Q: What does scalar-relativistic Hartree-Fock give for the Sb–Hg pair (neutral atoms, isolated) (lowest-lying state found, central collision (b = 0), energy in the centre-of-mass frame) (remark: not checked against measurements)?
A: The closest-approach distance at 1000 eV is 0.774 Å and the closest-approach distance at 3000 eV is 0.569 Å.